HISS run on O-deficient site (V_O) with 2 F added, close to the a-SiO2/a-InGaZnO4 interface, d_int = 2.2 Å (in a-InGaZnO4, from interface #1) (remark: one site in one model; shallow levels aren't counted) finished: most stable charge state over the full EF range of the a-InGaZnO4 bandgap = 0.00 e
HSE06 run on O-deficient site (V_O) with 2 F added, close to the a-Al2O3/a-InGaZnO4 interface, d_int = 2.4 Å (in a-InGaZnO4, from interface #1) (remark: one site in one model; shallow levels aren't counted) finished: most stable charge state over the full EF range of the a-InGaZnO4 bandgap = 0.00 e